Task: estimate the DFT (r2SCAN) result for SmPtGa (Pnma).
Answer: CIE L* 75, colour parameter a* 5, CIE 1976 b* coordinate 5 and CIELAB chroma C* 7

Q: What does DFT (r2SCAN) give for Ag<sub>3</sub>AlY (P2<sub>1</sub>/m, no. 11)?
A: The CIE L* is 82, the colour parameter a* is 2, the CIE 1976 b* coordinate is 9 and the CIELAB chroma C* is 9.

Task: estimate the DFT (r2SCAN) result for LaCu2In (Fm-3m).
Answer: CIE L* 82, colour parameter a* 1, CIE 1976 b* coordinate 15 and CIELAB chroma C* 15

Q: What does DFT (r2SCAN) give for HfNbSc (P4/nmm, no. 129)?
A: The CIE L* is 76, the colour parameter a* is 2, the CIE 1976 b* coordinate is 4 and the CIELAB chroma C* is 5.

Task: estimate the DFT (r2SCAN) result for HfPd5As (P4/mmm).
Answer: CIE L* 81, colour parameter a* -1, CIE 1976 b* coordinate 5 and CIELAB chroma C* 5

Q: What does DFT (r2SCAN) give for AlC<sub>2</sub>GeTi<sub>4</sub> (P-6m2, no. 187)?
A: The CIE L* is 74, the colour parameter a* is 1, the CIE 1976 b* coordinate is 2 and the CIELAB chroma C* is 2.

Q: What does DFT (r2SCAN) give for AgGePt<sub>5</sub> (P4/mmm, no. 123)?
A: The CIE L* is 84, the colour parameter a* is 0.00, the CIE 1976 b* coordinate is 7 and the CIELAB chroma C* is 7.

Task: estimate the DFT (r2SCAN) result for Cu<sub>2</sub>Si<sub>2</sub>Sm (I4/mmm, no. 139).
Answer: CIE L* 75, colour parameter a* 4, CIE 1976 b* coordinate 1 and CIELAB chroma C* 4